DFT results

Calculations on Cs2InAsI6 (Fm-3m) with r²SCAN+rVV10 yield a net magnetization of 0.00 Bohr magnetons per atom. Calculations on PrMn2Sb3O12 (P3) with r²SCAN (remark: 4f moments left out; the magnetic order is undecided) yield a net magnetization of 0.11 Bohr magnetons per atom. With PBE, we obtain for TaNi2 (Fddd) a net magnetization of 0.00 Bohr magnetons per atom. With r²SCAN, we obtain for LaNi4Zn (P-6m2) a net magnetization of 0.00 Bohr magnetons per atom. Calculations on Ag2EuSiSe4 (I222) with r²SCAN+rVV10 (remark: the magnetic order is undecided) yield a net magnetization of 0.00 Bohr magnetons per atom. Calculations on EuNi12B6 (R-3m) with r²SCAN yield a net magnetization of 0.00 Bohr magnetons per atom. Calculations on HfP2 (Pnma) with r²SCAN yield a net magnetization of 0.00 Bohr magnetons per atom. Calculations on MnTi2O4 (I41/a) with r²SCAN+U+rVV10 (remark: the magnetic order is undecided) yield a net magnetization of 0.43 Bohr magnetons per atom.